Simulation summary

Within r²SCAN, sulfur replacing silicon at site 4 (surrounded by 1 Co and 4 Si) in atomic plane 2 of sample 2 of an amorphous Co0.50Si0.50 contact on silicon is found to have a dopant-induced volume change ΔV of 6.00 Å^3, a residual energy E_res after removing the dopant of 0.00027 eV and an absolute residual volume change after dopant removal of 0.040 Å^3.

sample 4 of the a-Ti0.50(Si,Ge)0.50/Si0.5Ge0.5 contact stack with P in place of Ge in the film (site 3, coordination shell of 4 Ti, 2 Ge and 1 Si) was studied in a tunnelling model on r2SCAN (VASP, relaxed), where its base-10 logarithm of the contact resistivity in Ω·cm² equals -9.10.